Calculated properties

Compound; Theory; Remark; Result
decomposition of surface-bound CH₂NH to surface-bound CHNH and hydrogen adatom on Ru(101̄5); optB88-vdW//rev-vdW-DF2; the same calculation in rev-vdW-DF2 missed its lab check; "activation barrier from the adsorbed reactant 0.50 eV; energy of the transition state relative to the gas-phase reactant -1.79 eV"
scission of a ring bond in cyclo[C(CH₃)(O)CHCHCHCH]*, yielding CH₃C(O)CHCHCHCH*, on Rh(111); rev-vdW-DF2; this method missed its lab check; activation barrier from the adsorbed reactant 0.70 eV